When B7N2P4As [#160] is calculated with DFT (r2SCAN), the electron effective mass m* is 0.31 m_0.